First-principles data

We ran r²SCAN on Zn2PtCaSi (No. 44) and found that its first-neighbor distance r(Pt–Si) is 2.40 Å, its first-neighbor distance r(Zn–Si) is 2.43 Å and its first-neighbor distance r(Ca–Zn) is 3.14 Å.
We ran r²SCAN on Y2RuRh (P4/mmm) and found that its first-neighbor distance r(Y–Rh) is 2.95 Å and its first-neighbor distance r(Y–Ru) is 2.95 Å.
We ran r2SCAN+rVV10 on SnCsBr3 (No. 127) and found that its first-neighbor distance r(Sn–Br) is 2.90 Å and its first-neighbor distance r(Cs–Br) is 3.72 Å.
We ran r²SCAN on KSrB3H12 (No. 33) and found that its first-neighbor distance r(B–H) is 1.22 Å, its first-neighbor distance r(Sr–H) is 2.45 Å and its first-neighbor distance r(K–H) is 2.65 Å.
We ran r²SCAN on MnYSi2 (No. 62) and found that its first-neighbor distance r(Mn–Si) is 2.38 Å, its NN Si–Si separation is 2.41 Å and its first-neighbor distance r(Y–Si) is 2.93 Å.
We ran r²SCAN on HfRu2Si (No. 63) and found that its first-neighbor distance r(Ru–Si) is 2.43 Å and its first-neighbor distance r(Hf–Si) is 2.80 Å.
When Bi4Ca12N3S (No. 229) is calculated with r2SCAN+rVV10, the first-neighbor distance r(Ca–N) is 2.30 Å, the first-neighbor distance r(Ca–S) is 2.68 Å and the first-neighbor distance r(Ca–Bi) is 3.52 Å.
When NbWB (Cmcm) is calculated with r²SCAN, the NN B–B separation is 1.89 Å, the first-neighbor distance r(Nb–B) is 2.40 Å and the first-neighbor distance r(W–B) is 2.48 Å.